Relaxed structures from a DFT study of these cases:
- HfCl4 adsorbed on a full inhibitor layer of butanethiol (bound by BuSH + NH2* → C4H9S* + NH3; 3.8 per nm²) on aminated monoclinic HfO2(001), with 3.8 bridging NH2 and 3.8 bridging OH per nm²
- the reaction O-H* + HfCl4 → O-HfCl3* + HCl at a full inhibitor layer of butanethiol (bound by BuSH + NH2* → C4H9S* + NH3; 3.8 per nm²) on aminated monoclinic HfO2(001), with 3.8 bridging NH2 and 3.8 bridging OH per nm²
- the reaction [C4H9S]* + HfCl4 → Cl* + [C4H9S]HfCl3 at a full inhibitor layer of butanethiol (bound by BuSH + NH2* → C4H9S* + NH3; 3.8 per nm²) on aminated monoclinic HfO2(001), with 3.8 bridging NH2 and 3.8 bridging OH per nm²
- HfCl4 adsorbed on a full inhibitor layer of butanethiol (bound by BuSH + NH2* → C4H9S* + NH3; 3.8 per nm²), less one molecule per cell, on aminated monoclinic HfO2(001), with 3.8 bridging NH2 and 3.8 bridging OH per nm²
- the reaction N-H* + HfCl4 → N-HfCl3* + HCl at a full inhibitor layer of butanethiol (bound by BuSH + NH2* → C4H9S* + NH3; 3.8 per nm²), less one molecule per cell, on aminated monoclinic HfO2(001), with 3.8 bridging NH2 and 3.8 bridging OH per nm²
- the reaction O-H* + HfCl4 → O-HfCl3* + HCl at a full inhibitor layer of butanethiol (bound by BuSH + NH2* → C4H9S* + NH3; 3.8 per nm²), less one molecule per cell, on aminated monoclinic HfO2(001), with 3.8 bridging NH2 and 3.8 bridging OH per nm²
- the reaction [C4H9S]* + HfCl4 → Cl* + [C4H9S]HfCl3 at a full inhibitor layer of butanethiol (bound by BuSH + NH2* → C4H9S* + NH3; 3.8 per nm²), less one molecule per cell, on aminated monoclinic HfO2(001), with 3.8 bridging NH2 and 3.8 bridging OH per nm²

They can include metastable forms and reference structures, such as a clean host or a free molecule. Learned potentials proposed many of the starting structures, and made any amorphous part.

A slab (C16Cl4H52Hf33N4O64S4), relaxed in r2SCAN+rVV10 with the first 40 atoms held:
177
Lattice="10.179 0 0 0 10.3684 0 0 0 35" pbc="T T F"
H 9.373 1.047 6
H 4.284 1.05 6.001
H 4.287 6.232 6
H 9.374 6.232 6.001
H 3.098 2.048 6.49
H 8.188 2.046 6.488
H 3.101 7.231 6.486
H 8.187 7.23 6.488
N 3.767 1.36 6.815
N 8.857 1.359 6.814
N 3.769 6.543 6.813
N 8.856 6.543 6.814
O 4.429 3.962 7.258
O 9.518 3.962 7.258
O 4.428 9.146 7.258
O 9.518 9.146 7.258
H 0.518 0.019 7.366
H 5.608 0.019 7.366
H 0.519 5.203 7.366
H 5.607 5.203 7.37
O 1.145 0.739 7.639
O 6.234 0.739 7.64
O 1.146 5.925 7.638
O 6.234 5.923 7.642
Hf 2.993 4.974 8.156
Hf 8.082 4.974 8.157
Hf 2.992 10.159 8.157
Hf 8.082 10.158 8.157
Hf 5.071 2.413 8.383
Hf 10.161 2.412 8.382
Hf 5.071 7.597 8.383
Hf 10.16 7.596 8.383
O 1.775 3.385 8.637
O 6.864 3.384 8.637
O 1.775 8.568 8.637
O 6.864 8.569 8.637
O 3.574 1.24 9.471
O 8.664 1.239 9.47
O 3.574 6.424 9.47
O 8.663 6.423 9.471
O 4.038 3.896 9.779
O 9.128 3.896 9.779
O 4.038 9.08 9.779
O 9.128 9.08 9.779
O 0.782 1.694 10.328
O 5.872 1.694 10.328
O 0.782 6.877 10.328
O 5.871 6.879 10.329
Hf 2.462 2.78 10.658
Hf 7.55 2.781 10.658
Hf 2.461 7.964 10.658
Hf 7.551 7.964 10.658
Hf 4.7 0.225 11.108
Hf 9.79 0.225 11.108
Hf 4.7 5.41 11.108
Hf 9.789 5.409 11.108
O 1.326 4.306 11.368
O 6.416 4.309 11.367
O 1.326 9.493 11.367
O 6.415 9.491 11.368
O 3.135 1.344 12.043
O 8.224 1.345 12.043
O 3.135 6.529 12.043
O 8.224 6.529 12.044
O 3.625 9.04 12.35
O 3.625 3.856 12.351
O 8.714 3.856 12.351
O 8.714 9.04 12.351
O 0.345 0.869 13.008
O 5.435 0.868 13.004
O 0.346 6.052 13.005
O 5.435 6.054 13.008
Hf 2.057 4.952 13.281
Hf 7.145 4.95 13.284
Hf 2.055 10.133 13.283
Hf 7.147 10.136 13.281
Hf 4.289 2.395 13.707
Hf 9.38 2.399 13.708
Hf 4.29 7.583 13.708
Hf 9.378 7.579 13.708
O 6.003 3.444 14.01
O 0.911 3.453 14.019
O 0.914 8.626 14.009
O 6.001 8.636 14.018
O 2.725 1.274 14.6
O 7.818 1.274 14.599
O 2.729 6.458 14.6
O 7.814 6.458 14.602
O 3.193 3.934 14.969
O 8.283 3.935 14.967
O 3.193 9.119 14.964
O 8.282 9.118 14.967
O 4.979 1.787 15.692
O 10.063 1.8 15.7
O 4.974 6.982 15.701
O 10.067 6.971 15.695
Hf 1.667 2.741 15.98
Hf 6.767 2.723 15.974
Hf 1.677 7.905 15.973
Hf 6.758 7.922 15.98
Hf 3.787 0.224 16.245
Hf 8.89 0.219 16.244
Hf 3.803 5.401 16.247
Hf 8.88 5.407 16.25
O 0.554 4.447 16.639
O 5.661 4.449 16.603
O 0.569 9.635 16.596
O 5.64 9.631 16.635
H 1.162 5.145 17.008
H 6.255 5.148 16.991
H 1.162 10.334 16.983
H 6.247 10.33 17.004
O 2.284 1.214 17.09
O 7.381 1.193 17.093
O 2.294 6.374 17.094
O 7.375 6.395 17.093
H 4.894 2.337 18.007
H 10.006 7.555 18.028
H 9.95 2.323 18.075
H 4.87 7.535 18.074
S 2.96 9.034 18.146
S 3.029 3.868 18.183
S 8.064 3.852 18.158
S 8.11 9.052 18.175
C 4.193 2.61 18.8
C 9.285 7.813 18.808
C 4.177 7.878 18.847
C 9.268 2.676 18.854
H 3.591 1.729 19.032
H 8.698 6.919 19.033
H 8.691 1.817 19.207
H 3.617 7.012 19.207
H 0.47 4.148 19.571
H 5.501 9.404 19.558
H 6.49 1.576 19.695
H 5.595 3.929 19.762
H 1.451 6.892 19.763
H 0.438 9.186 19.787
H 1.488 1.901 19.938
C 4.974 3.065 20.019
C 10.056 3.322 19.977
H 6.654 7.261 19.966
C 10.029 8.297 20.038
C 4.942 8.558 19.967
C 5.859 1.926 20.521
C 0.775 7.204 20.567
C 0.806 2.337 20.676
H 9.362 3.756 20.703
C 5.905 7.62 20.68
H 4.227 8.968 20.689
H 5.227 1.078 20.804
H 4.284 3.381 20.806
H 0.18 6.321 20.826
H 9.311 8.59 20.811
H 5.364 6.737 21.035
H 0.22 1.506 21.086
H 7.333 3.209 21.443
H 2.148 3.874 21.391
H 2.154 8.558 21.54
H 7.08 9.239 21.502
C 6.732 2.334 21.698
C 1.595 3.019 21.787
C 1.575 7.661 21.778
C 6.58 8.329 21.846
H 7.412 1.533 21.997
H 2.27 6.889 22.117
H 2.31 2.34 22.256
H 7.338 7.706 22.325
H 6.115 2.585 22.567
H 0.926 3.392 22.567
H 0.916 7.907 22.614
H 5.847 8.623 22.603
Cl 8.619 5.302 23.094
Cl 4.759 5.237 23.326
Hf 6.763 5.248 24.465
Cl 6.87 3.364 25.778
Cl 6.815 7.097 25.83

A slab (C16Cl4H52Hf33N4O64S4), relaxed in r2SCAN+rVV10 with the first 40 atoms held:
177
Lattice="10.179 0 0 0 10.3684 0 0 0 35" pbc="T T F"
H 9.373 1.047 6
H 4.284 1.05 6.001
H 4.287 6.232 6
H 9.374 6.232 6.001
H 3.098 2.048 6.49
H 8.188 2.046 6.488
H 3.101 7.231 6.486
H 8.187 7.23 6.488
N 3.767 1.36 6.815
N 8.857 1.359 6.814
N 3.769 6.543 6.813
N 8.856 6.543 6.814
O 4.429 3.962 7.258
O 9.518 3.962 7.258
O 4.428 9.146 7.258
O 9.518 9.146 7.258
H 0.518 0.019 7.366
H 5.608 0.019 7.366
H 0.519 5.203 7.366
H 5.607 5.203 7.37
O 1.145 0.739 7.639
O 6.234 0.739 7.64
O 1.146 5.925 7.638
O 6.234 5.923 7.642
Hf 2.993 4.974 8.156
Hf 8.082 4.974 8.157
Hf 2.992 10.159 8.157
Hf 8.082 10.158 8.157
Hf 5.071 2.413 8.383
Hf 10.161 2.412 8.382
Hf 5.071 7.597 8.383
Hf 10.16 7.596 8.383
O 1.775 3.385 8.637
O 6.864 3.384 8.637
O 1.775 8.568 8.637
O 6.864 8.569 8.637
O 3.574 1.24 9.471
O 8.664 1.239 9.47
O 3.574 6.424 9.47
O 8.663 6.423 9.471
O 4.039 3.896 9.779
O 9.128 3.895 9.779
O 4.038 9.08 9.778
O 9.128 9.08 9.779
O 0.782 1.694 10.326
O 5.872 1.693 10.326
O 0.782 6.877 10.326
O 5.871 6.878 10.327
Hf 2.462 2.779 10.658
Hf 7.55 2.779 10.658
Hf 2.461 7.963 10.658
Hf 7.551 7.963 10.659
Hf 4.7 0.224 11.108
Hf 9.79 0.225 11.108
Hf 4.701 5.409 11.108
Hf 9.79 5.408 11.108
O 1.325 4.304 11.369
O 6.416 4.307 11.368
O 1.326 9.491 11.367
O 6.415 9.489 11.369
O 3.136 1.343 12.043
O 8.225 1.343 12.043
O 3.136 6.527 12.043
O 8.225 6.527 12.044
O 3.626 9.039 12.35
O 3.626 3.855 12.351
O 8.715 3.855 12.351
O 8.715 9.039 12.351
O 0.347 0.87 13.006
O 5.437 0.869 13.004
O 0.347 6.053 13.004
O 5.436 6.054 13.007
Hf 7.146 4.95 13.284
Hf 2.058 4.951 13.282
Hf 2.056 10.133 13.283
Hf 7.147 10.135 13.281
Hf 4.29 2.394 13.707
Hf 9.381 2.398 13.708
Hf 4.291 7.583 13.708
Hf 9.38 7.579 13.709
O 6.004 3.445 14.012
O 0.912 3.453 14.019
O 0.915 8.627 14.011
O 6.001 8.637 14.02
O 2.726 1.274 14.599
O 7.82 1.273 14.599
O 2.731 6.457 14.6
O 7.816 6.458 14.602
O 3.194 3.933 14.969
O 8.284 3.934 14.966
O 3.194 9.118 14.964
O 8.282 9.117 14.968
O 4.981 1.786 15.692
O 10.065 1.798 15.7
O 4.976 6.982 15.702
O 10.07 6.969 15.695
Hf 1.669 2.741 15.981
Hf 6.768 2.723 15.975
Hf 1.68 7.904 15.975
Hf 6.759 7.922 15.982
Hf 3.789 0.224 16.246
Hf 8.893 0.218 16.246
Hf 3.805 5.4 16.248
Hf 8.882 5.406 16.25
O 0.556 4.445 16.641
O 5.663 4.447 16.606
O 0.571 9.633 16.599
O 5.641 9.629 16.638
H 1.164 5.143 17.011
H 6.258 5.147 16.992
H 1.165 10.333 16.986
H 6.249 10.328 17.005
O 2.286 1.213 17.089
O 7.383 1.191 17.093
O 2.297 6.372 17.095
O 7.377 6.393 17.092
H 4.889 2.327 18.007
H 9.998 7.543 18.026
H 9.942 2.305 18.074
H 4.877 7.539 18.089
S 2.959 9.032 18.143
S 8.066 3.848 18.156
S 3.029 3.864 18.181
S 8.112 9.05 18.177
C 4.193 2.609 18.802
C 9.281 7.804 18.809
C 9.265 2.668 18.853
C 4.182 7.889 18.858
H 3.59 1.731 19.046
H 8.688 6.914 19.033
H 8.684 1.816 19.215
H 3.625 7.026 19.229
H 5.502 9.429 19.544
H 0.486 4.131 19.557
H 6.498 1.584 19.691
H 5.601 3.937 19.74
H 1.453 6.878 19.721
H 0.436 9.17 19.795
H 1.48 1.876 19.934
C 4.983 3.075 20.011
C 10.064 3.315 19.969
H 6.652 7.292 20.003
C 10.033 8.275 20.039
C 4.941 8.59 19.967
C 5.873 1.942 20.518
C 0.788 7.178 20.54
C 0.804 2.323 20.672
H 9.377 3.762 20.695
C 5.904 7.673 20.706
H 4.223 9.014 20.677
H 5.244 1.096 20.815
H 4.3 3.4 20.801
H 0.199 6.29 20.793
H 9.321 8.553 20.823
H 0.21 1.5 21.086
H 5.363 6.801 21.088
H 7.348 3.24 21.417
H 2.16 3.851 21.382
H 2.184 8.515 21.511
H 7.081 9.315 21.477
C 6.752 2.364 21.685
C 1.606 7.617 21.745
C 1.601 3 21.78
C 6.58 8.417 21.85
H 7.438 1.57 21.989
H 2.304 6.839 22.064
H 2.313 2.316 22.247
H 7.335 7.807 22.349
H 6.138 2.618 22.554
H 0.938 3.379 22.562
H 0.96 7.854 22.594
H 5.847 8.735 22.597
Cl 8.632 5.393 23.003
Cl 4.798 5.224 23.381
Hf 6.843 5.162 24.443
Cl 7.047 3.183 25.596
Cl 6.917 6.894 25.952

A slab (C16Cl4H52Hf33N4O64S4), relaxed in r2SCAN+rVV10 with the first 40 atoms held:
177
Lattice="10.179 0 0 0 10.3684 0 0 0 35" pbc="T T F"
H 9.373 1.047 6
H 4.284 1.05 6.001
H 4.287 6.232 6
H 9.374 6.232 6.001
H 3.098 2.048 6.49
H 8.188 2.046 6.488
H 3.101 7.231 6.486
H 8.187 7.23 6.488
N 3.767 1.36 6.815
N 8.857 1.359 6.814
N 3.769 6.543 6.813
N 8.856 6.543 6.814
O 4.429 3.962 7.258
O 9.518 3.962 7.258
O 4.428 9.146 7.258
O 9.518 9.146 7.258
H 0.518 0.019 7.366
H 5.608 0.019 7.365
H 0.519 5.203 7.365
H 5.607 5.203 7.37
O 1.145 0.739 7.639
O 6.234 0.739 7.64
O 1.146 5.925 7.638
O 6.234 5.923 7.642
Hf 2.993 4.974 8.156
Hf 8.082 4.974 8.157
Hf 2.992 10.159 8.157
Hf 8.082 10.158 8.157
Hf 5.071 2.413 8.383
Hf 10.161 2.412 8.382
Hf 5.071 7.597 8.383
Hf 10.16 7.596 8.383
O 1.775 3.385 8.637
O 6.864 3.384 8.637
O 1.775 8.568 8.637
O 6.864 8.569 8.637
O 3.574 1.24 9.471
O 8.664 1.239 9.47
O 3.574 6.424 9.47
O 8.663 6.423 9.471
O 4.039 3.896 9.779
O 9.128 3.896 9.779
O 4.038 9.081 9.779
O 9.128 9.08 9.779
O 0.783 1.694 10.326
O 5.873 1.692 10.325
O 0.782 6.877 10.326
O 5.872 6.877 10.325
Hf 2.461 2.78 10.659
Hf 7.551 2.779 10.658
Hf 2.461 7.964 10.659
Hf 7.551 7.964 10.659
Hf 4.701 0.225 11.108
Hf 9.79 0.225 11.108
Hf 4.7 5.41 11.107
Hf 9.79 5.409 11.107
O 1.326 4.305 11.369
O 6.416 4.305 11.368
O 1.326 9.49 11.368
O 6.415 9.49 11.368
O 3.136 1.343 12.043
O 8.226 1.343 12.042
O 3.136 6.527 12.042
O 8.226 6.527 12.042
O 3.626 3.855 12.353
O 8.715 3.855 12.352
O 3.626 9.039 12.352
O 8.715 9.04 12.351
O 0.348 0.87 13.006
O 5.438 0.871 13.005
O 0.347 6.053 13.006
O 5.438 6.055 13.004
Hf 2.056 4.949 13.284
Hf 7.146 4.949 13.283
Hf 2.057 10.134 13.284
Hf 7.146 10.134 13.284
Hf 4.289 2.395 13.709
Hf 9.38 2.395 13.708
Hf 4.29 7.578 13.707
Hf 9.379 7.58 13.707
O 0.914 3.446 14.016
O 5.999 3.452 14.02
O 0.912 8.634 14.016
O 6.002 8.633 14.017
O 2.728 1.272 14.602
O 7.818 1.274 14.6
O 2.728 6.457 14.599
O 7.817 6.458 14.599
O 3.195 3.932 14.972
O 8.283 3.933 14.967
O 3.194 9.116 14.969
O 8.284 9.117 14.968
O 4.98 1.789 15.696
O 10.067 1.792 15.7
O 4.981 6.97 15.693
O 10.066 6.979 15.696
Hf 1.673 2.729 15.98
Hf 6.762 2.733 15.979
Hf 1.671 7.918 15.977
Hf 6.763 7.914 15.977
Hf 8.887 0.22 16.249
Hf 8.888 5.404 16.246
Hf 3.799 0.217 16.25
Hf 3.794 5.404 16.251
O 0.565 4.449 16.613
O 5.649 4.442 16.632
O 0.565 9.632 16.625
O 5.656 9.629 16.622
H 6.253 5.143 17.004
H 1.166 5.151 16.987
H 1.168 10.332 17
H 6.258 10.332 16.993
O 2.293 1.198 17.096
O 7.377 1.201 17.09
O 2.282 6.384 17.088
O 7.38 6.383 17.092
H 4.811 2.288 18.015
H 4.869 7.493 18.001
H 9.967 7.518 18.036
H 9.986 2.344 18.052
S 2.983 3.862 18.173
S 8.101 3.861 18.165
S 3.01 9.033 18.171
S 8.092 9.045 18.168
C 4.169 2.647 18.824
C 9.27 2.634 18.826
C 4.184 7.791 18.799
C 9.281 7.834 18.826
H 8.676 1.754 19.084
H 3.588 6.917 19.073
H 8.695 6.963 19.128
H 3.573 1.802 19.176
H 5.628 4.051 19.513
H 6.419 1.589 19.684
H 0.442 4.029 19.745
H 6.567 6.879 19.702
H 0.499 9.24 19.653
H 5.569 9.175 19.678
H 1.402 1.696 19.803
H 1.488 6.962 19.81
C 5.04 3.228 19.924
C 10.026 3.157 20.033
C 4.983 8.302 19.981
C 10.076 8.392 19.991
C 5.969 2.16 20.506
C 5.922 7.227 20.517
C 0.764 2.082 20.608
C 0.809 7.326 20.588
H 4.407 3.644 20.715
H 9.312 3.494 20.795
H 5.339 6.356 20.838
H 4.302 8.63 20.771
H 9.391 8.768 20.757
H 0.206 6.463 20.896
H 4.411 0.725 21.003
H 0.16 1.234 20.951
H 6.803 2.655 21.013
H 2.232 3.45 21.412
H 7.291 8.657 21.378
C 5.265 1.219 21.474
H 2.171 8.743 21.491
C 1.623 2.606 21.748
C 6.766 7.745 21.672
H 5.935 0.434 21.831
C 1.6 7.855 21.775
H 7.513 7.015 21.991
H 2.294 1.837 22.134
H 2.3 7.111 22.161
H 4.891 1.767 22.343
H 6.143 7.987 22.536
H 1.004 2.958 22.576
H 0.933 8.142 22.593
Cl 5.884 4.55 23.324
Cl 8.415 1.75 23.421
Cl 9.546 5.342 23.553
Hf 7.903 3.86 24.187
Cl 7.769 3.819 26.482

A slab (C16H52Hf32N4O64S4), relaxed in r2SCAN+rVV10 with the first 40 atoms held:
172
Lattice="10.179 0 0 0 10.3684 0 0 0 30" pbc="T T F"
H 9.373 1.047 6
H 4.284 1.05 6.001
H 4.287 6.232 6
H 9.374 6.232 6.001
H 3.098 2.048 6.49
H 8.188 2.046 6.488
H 3.101 7.231 6.486
H 8.187 7.23 6.488
N 3.767 1.36 6.815
N 8.857 1.359 6.814
N 3.769 6.543 6.813
N 8.856 6.543 6.814
O 4.429 3.962 7.258
O 9.518 3.962 7.258
O 4.428 9.146 7.258
O 9.518 9.146 7.258
H 0.518 0.019 7.366
H 5.608 0.019 7.365
H 0.519 5.203 7.365
H 5.607 5.203 7.37
O 1.145 0.739 7.639
O 6.234 0.739 7.64
O 1.146 5.925 7.638
O 6.234 5.923 7.642
Hf 2.993 4.974 8.156
Hf 8.082 4.974 8.157
Hf 2.992 10.159 8.157
Hf 8.082 10.158 8.157
Hf 5.071 2.413 8.383
Hf 10.161 2.412 8.382
Hf 5.071 7.597 8.383
Hf 10.16 7.596 8.383
O 1.775 3.385 8.637
O 6.864 3.384 8.637
O 1.775 8.568 8.637
O 6.864 8.569 8.637
O 3.574 1.24 9.471
O 8.664 1.239 9.47
O 3.574 6.424 9.47
O 8.663 6.423 9.471
O 4.038 3.896 9.779
O 9.128 3.896 9.779
O 4.038 9.08 9.779
O 9.128 9.08 9.779
O 0.783 1.692 10.325
O 5.873 1.692 10.326
O 0.783 6.876 10.325
O 5.872 6.877 10.326
Hf 2.462 2.78 10.658
Hf 7.551 2.779 10.658
Hf 2.461 7.963 10.658
Hf 7.551 7.963 10.658
Hf 4.7 0.225 11.108
Hf 9.79 0.225 11.108
Hf 4.7 5.409 11.108
Hf 9.79 5.409 11.108
O 1.326 4.305 11.368
O 6.415 4.306 11.368
O 1.326 9.49 11.368
O 6.415 9.49 11.368
O 3.136 1.343 12.043
O 8.226 1.343 12.043
O 3.136 6.527 12.043
O 8.225 6.527 12.043
O 3.625 3.854 12.351
O 8.714 3.854 12.351
O 3.625 9.039 12.351
O 8.714 9.039 12.351
O 0.347 0.869 13.005
O 5.437 0.869 13.006
O 0.347 6.053 13.006
O 5.437 6.053 13.006
Hf 2.056 4.949 13.283
Hf 7.146 4.949 13.283
Hf 2.056 10.133 13.283
Hf 7.146 10.133 13.283
Hf 4.289 2.395 13.708
Hf 9.378 2.395 13.708
Hf 4.289 7.579 13.708
Hf 9.379 7.579 13.708
O 0.912 3.448 14.017
O 6.001 3.449 14.018
O 0.912 8.633 14.018
O 6.001 8.633 14.018
O 2.728 1.272 14.6
O 7.817 1.273 14.6
O 2.728 6.457 14.6
O 7.817 6.457 14.6
O 3.193 3.932 14.967
O 8.283 3.932 14.968
O 3.193 9.116 14.967
O 8.283 9.117 14.968
O 4.978 1.789 15.697
O 10.068 1.789 15.696
O 4.978 6.973 15.697
O 10.067 6.974 15.697
Hf 1.673 2.73 15.978
Hf 6.762 2.73 15.979
Hf 1.673 7.914 15.978
Hf 6.762 7.914 15.978
Hf 3.797 0.217 16.248
Hf 8.887 0.217 16.248
Hf 3.798 5.401 16.249
Hf 8.887 5.402 16.248
O 0.564 4.447 16.621
O 5.653 4.445 16.625
O 0.564 9.63 16.622
O 5.653 9.63 16.624
H 1.167 5.148 16.994
H 6.256 5.148 16.996
H 1.167 10.332 16.995
H 6.256 10.332 16.996
O 2.288 1.196 17.091
O 7.376 1.195 17.091
O 2.288 6.381 17.092
O 7.376 6.379 17.091
H 4.864 2.317 18.037
H 9.965 2.326 18.032
H 4.867 7.503 18.038
H 9.957 7.501 18.032
S 2.996 3.854 18.165
S 8.091 3.853 18.166
S 2.997 9.038 18.165
S 8.089 9.037 18.165
C 4.178 2.637 18.825
C 9.272 2.633 18.82
C 4.179 7.823 18.826
C 9.268 7.816 18.821
H 3.587 1.769 19.127
H 8.681 1.76 19.106
H 8.676 6.946 19.114
H 3.589 6.955 19.128
H 5.574 9.231 19.649
H 0.483 4.028 19.674
H 5.576 4.04 19.652
H 0.49 9.208 19.662
H 1.452 1.73 19.795
H 6.552 1.752 19.809
H 1.448 6.907 19.793
H 6.551 6.94 19.809
C 4.972 3.193 19.991
C 10.058 3.175 19.998
C 4.973 8.383 19.991
C 10.062 8.361 19.993
C 0.79 2.103 20.584
C 5.885 2.13 20.592
C 0.79 7.287 20.583
C 5.888 7.323 20.593
H 9.367 3.54 20.764
H 4.286 3.572 20.755
H 9.375 8.733 20.759
H 4.286 8.761 20.754
H 0.187 1.247 20.907
H 5.284 1.275 20.921
H 0.183 6.435 20.912
H 5.288 6.47 20.931
H 2.179 8.702 21.442
H 7.262 8.761 21.436
H 2.171 3.52 21.454
H 7.253 3.565 21.452
C 1.616 7.817 21.746
C 1.61 2.631 21.752
C 6.697 2.675 21.758
C 6.706 7.875 21.751
H 2.323 1.888 22.116
H 7.413 1.94 22.131
H 2.326 7.073 22.111
H 7.422 7.142 22.129
H 0.966 2.915 22.588
H 6.047 2.962 22.588
H 0.974 8.107 22.582
H 6.059 8.171 22.581

A slab (C16H52Hf32N4O64S4), relaxed in r2SCAN+rVV10 with the first 40 atoms held:
172
Lattice="10.179 0 0 0 10.3684 0 0 0 30" pbc="T T F"
H 9.373 1.047 6
H 4.284 1.05 6.001
H 4.287 6.232 6
H 9.374 6.232 6.001
H 3.098 2.048 6.49
H 8.188 2.046 6.488
H 3.101 7.231 6.486
H 8.187 7.23 6.488
N 3.767 1.36 6.815
N 8.857 1.359 6.814
N 3.769 6.543 6.813
N 8.856 6.543 6.814
O 4.429 3.962 7.258
O 9.518 3.962 7.258
O 4.428 9.146 7.258
O 9.518 9.146 7.258
H 0.518 0.019 7.366
H 5.608 0.019 7.365
H 0.519 5.203 7.365
H 5.607 5.203 7.37
O 1.145 0.739 7.639
O 6.234 0.739 7.64
O 1.146 5.925 7.638
O 6.234 5.923 7.642
Hf 2.993 4.974 8.156
Hf 8.082 4.974 8.157
Hf 2.992 10.159 8.157
Hf 8.082 10.158 8.157
Hf 5.071 2.413 8.383
Hf 10.161 2.412 8.382
Hf 5.071 7.597 8.383
Hf 10.16 7.596 8.383
O 1.775 3.385 8.637
O 6.864 3.384 8.637
O 1.775 8.568 8.637
O 6.864 8.569 8.637
O 3.574 1.24 9.471
O 8.664 1.239 9.47
O 3.574 6.424 9.47
O 8.663 6.423 9.471
O 4.039 3.896 9.778
O 9.128 3.895 9.779
O 4.038 9.08 9.779
O 9.128 9.079 9.779
O 0.783 1.693 10.325
O 5.872 1.693 10.325
O 0.782 6.877 10.325
O 5.871 6.878 10.326
Hf 2.462 2.779 10.659
Hf 7.551 2.779 10.659
Hf 2.461 7.963 10.659
Hf 7.551 7.963 10.659
Hf 4.701 0.224 11.108
Hf 9.791 0.224 11.108
Hf 4.701 5.408 11.108
Hf 9.79 5.408 11.108
O 1.326 4.305 11.369
O 6.416 4.305 11.368
O 1.326 9.489 11.368
O 6.415 9.489 11.368
O 3.137 1.343 12.043
O 8.226 1.343 12.043
O 3.136 6.527 12.043
O 8.226 6.527 12.043
O 3.626 3.855 12.35
O 8.715 3.855 12.351
O 3.626 9.039 12.351
O 8.716 9.039 12.35
O 0.349 0.87 13.004
O 5.438 0.87 13.004
O 0.348 6.054 13.004
O 5.438 6.054 13.004
Hf 2.057 4.949 13.283
Hf 7.147 4.95 13.283
Hf 2.057 10.134 13.283
Hf 7.147 10.134 13.283
Hf 4.291 2.396 13.708
Hf 9.38 2.395 13.708
Hf 4.291 7.579 13.708
Hf 9.38 7.58 13.708
O 0.913 3.448 14.016
O 6.003 3.449 14.017
O 0.913 8.633 14.017
O 6.003 8.632 14.016
O 2.729 1.273 14.6
O 7.818 1.273 14.6
O 2.728 6.457 14.6
O 7.819 6.457 14.6
O 3.195 3.932 14.967
O 8.284 3.932 14.968
O 3.194 9.116 14.968
O 8.284 9.116 14.967
O 4.979 1.79 15.695
O 10.069 1.788 15.694
O 4.98 6.972 15.694
O 10.069 6.974 15.695
Hf 1.675 2.728 15.978
Hf 6.763 2.731 15.979
Hf 1.673 7.915 15.979
Hf 6.765 7.912 15.978
Hf 3.799 0.218 16.248
Hf 8.886 0.219 16.249
Hf 3.796 5.403 16.249
Hf 8.888 5.402 16.249
O 0.564 4.443 16.621
O 5.651 4.443 16.625
O 0.561 9.627 16.625
O 5.653 9.627 16.62
H 1.163 5.14 17.002
H 6.253 5.141 17.002
H 1.164 10.326 17.001
H 6.253 10.325 17.002
O 2.29 1.197 17.091
O 7.38 1.202 17.093
O 2.29 6.386 17.093
O 7.38 6.382 17.092
H 4.85 2.304 18.032
H 9.946 2.306 18.029
H 4.853 7.485 18.025
H 9.938 7.487 18.035
S 2.996 3.857 18.166
S 8.094 3.862 18.171
S 3.006 9.045 18.171
S 8.085 9.042 18.166
C 4.172 2.633 18.824
C 9.266 2.63 18.822
C 4.175 7.811 18.82
C 9.261 7.821 18.827
H 3.574 1.771 19.131
H 8.665 1.767 19.119
H 3.573 6.95 19.118
H 8.664 6.962 19.141
H 5.594 4.019 19.641
H 0.507 9.213 19.631
H 0.514 4.001 19.659
H 6.519 6.852 19.747
H 5.607 9.178 19.655
H 1.431 1.677 19.762
H 6.526 1.705 19.774
H 1.437 6.898 19.783
C 4.981 3.18 19.984
C 10.075 3.161 19.99
C 4.989 8.338 19.986
C 10.073 8.377 19.981
C 0.791 2.066 20.563
C 5.884 2.101 20.57
C 5.884 7.241 20.552
C 0.797 7.302 20.576
H 9.402 3.539 20.765
H 4.308 3.566 20.755
H 4.319 8.715 20.765
H 9.401 8.769 20.751
H 0.171 1.225 20.894
H 5.272 1.26 20.916
H 5.264 6.4 20.885
H 0.185 6.464 20.931
H 2.218 3.448 21.413
H 7.297 3.511 21.394
H 7.318 8.619 21.396
H 2.213 8.719 21.383
C 1.642 2.571 21.719
C 6.733 2.632 21.716
C 6.744 7.741 21.703
C 1.649 7.844 21.715
H 7.447 6.979 22.045
H 2.343 1.81 22.068
H 7.445 1.885 22.074
H 2.36 7.1 22.08
H 1.018 2.866 22.566
H 6.109 2.933 22.56
H 6.127 8.034 22.556
H 1.025 8.155 22.557
